First-principles data

At the r2SCAN+rVV10 level, Hf₀.₅Zr₀.₅O₂:(Zn,W) in the polar Pca2₁ phase, on 6.25% and 6.25% of cation sites respectively (unstressed, disorder represented by a single Hf₁₄Zr₁₄Zn₂W₂O₆₄ quasirandom cell) shows an effective number of nearest neighbors of Zn of 5.4, an average first-shell bond length of Zn of 2.115 Å, an effective number of nearest neighbors of Hf of 6.6, an average first-shell bond length of Hf of 2.125 Å, an effective number of nearest neighbors of Zr of 6.6 and an average first-shell bond length of Zr of 2.139 Å.

According to r2SCAN+rVV10, rock salt ZnO with Na on 8.33% of the cation sites and Sc on 8.33% of the cation sites (stress-free, one quasi-random Zn40Na4Sc4O48 cell) has an effective number of nearest neighbors of Zn of 5.9, an average first-shell bond length of Zn of 2.130 Å, an effective number of nearest neighbors of Sc of 5.9, an average first-shell bond length of Sc of 2.109 Å, an effective number of nearest neighbors of Na of 6.0 and an average first-shell bond length of Na of 2.266 Å.

According to r2SCAN+rVV10, ZnO, layered hexagonal, buckling suppressed by constraint, cation-site dopants Na (8.33%) and Y (8.33%) (unstressed, disorder represented by a single Zn₄₀Na₄Y₄O₄₈ quasirandom cell) has an effective number of nearest neighbors of Zn of 4.2, an average first-shell bond length of Zn of 2.023 Å, an effective number of nearest neighbors of Na of 4.8, an average first-shell bond length of Na of 2.235 Å, an effective number of nearest neighbors of Y of 4.8 and an average first-shell bond length of Y of 2.173 Å.

According to r2SCAN+rVV10, zinc blende Zn₀.₆₇Mg₀.₃₃O doped with La on 4.17% of cation sites, charge-compensated by cation vacancies on 2.08% of cation sites (unstressed, disorder represented by a single Zn₂₉Mg₁₆La₂O₄₈ quasirandom cell) has an effective number of nearest neighbors of Zn of 4.0, an average first-shell bond length of Zn of 1.972 Å, an effective number of nearest neighbors of Mg of 4.0, an average first-shell bond length of Mg of 1.963 Å, an effective number of nearest neighbors of La of 4.1 and an average first-shell bond length of La of 2.314 Å.